formula & case & functional & remark & log10 of the net rate per site in s⁻¹, ignoring competing reactions (150 °C) & log10 of the net rate per site in s⁻¹, ignoring competing reactions (250 °C) & log10 of the net rate per site in s⁻¹, ignoring competing reactions (350 °C) & log10 of the net rate per site in s⁻¹, ignoring competing reactions (450 °C) \\
\hline
NH$_2$/NH-terminated amorphous Si$_3$N$_4$ (4.3 NH$_2$/nm², 4.3 NH/nm²) & reaction C5H7O2* + H2O → Hacac + OH* at a full inhibitor layer of acetylacetone (enol) (bound by Hacac + NH2* → C5H7O2* + NH3; 3.4 per nm²), 1.16 nm² supercell, gas pressure 10 Pa & transition-state theory on HSE06-D3(BJ)//r²SCAN+rVV10 & r2SCAN+rVV10 missed its lab check on layers' densities and losses; a higher saddle may lie on the way; its edge-sharing tetrahedra may be unusually reactive; one patch of a glass that a learned potential made; the loss may only thin the layer; the slab has a lower form & -7.5 & -6.1 & -5.1 & -4.4 \\